At the r2SCAN+rVV10 level, CuAg2PO4 (P-1) shows a net moment of 0.00 μB per atom. At the DFT-r2SCAN level, PbCo (P6/mmm) shows a net moment of 0.04 μB per atom. At the r2SCAN+rVV10 level, Sc2GeS5 (P63/mmc) shows a net moment of 0.00 μB per atom. According to DFT-r2SCAN, CuPdNi (I4mm) (remark: the magnetic order is undecided) has a net moment of 0.31 μB per atom. According to r2SCAN+U, CuMn3F8 (P1) has a net moment of 0.00 μB per atom. At the DFT-r2SCAN level, Al2Cr3Ge (P-3m1) shows a net moment of 0.00 μB per atom. According to r2SCAN+rVV10, Sc2WTe5 (C2/m) has a net moment of 0.00 μB per atom. According to r2SCAN+rVV10, In2CdGeAs4 (I-4) has a net moment of 0.00 μB per atom. According to DFT-r2SCAN, WIn2N4 (P31) has a net moment of 0.00 μB per atom. According to DFT-r2SCAN, α-PbO2-type TiO2 has a net moment of 0.00 μB per atom. According to DFT-r2SCAN, Au2Al (Pnma) has a net moment of 0.00 μB per atom. At the DFT-r2SCAN level, Au5RbCs4 (P4/mmm) shows a net moment of 0.00 μB per atom. According to r2SCAN+rVV10, RuTiS3 (C2/m) has a net moment of 0.00 μB per atom. At the DFT-PBEsol level, HfTi2Co4Sn2Sb (Imm2) (remark: the magnetic order is undecided) shows a net moment of 0.10 μB per atom. At the DFT-r2SCAN level, Nb2Cd2O6F (Fd-3m) shows a net moment of 0.00 μB per atom. At the r2SCAN+rVV10 level, NbAsO3 (C2/c) shows a net moment of 0.00 μB per atom.